Calculated properties

[RPA@r²SCAN] SrVO2 [R-3m] (remark: not the ground state): enthalpy of formation = -2.4 eV per atom
[HSEsol] Mg2PtAuGa [C2/c] (remark: doubtful): energy relative to the composition-weighted average of Mg2Pt2Ga and Mg2Au2Ga in their Immm forms = -10.61 meV atom⁻¹